{"formula": "Al₂AuZr₆", "sg": "P6̄2m, #189", "xc": "r2SCAN+rVV10", "magnetic moment per atom [μ_B/atom]": 0.00}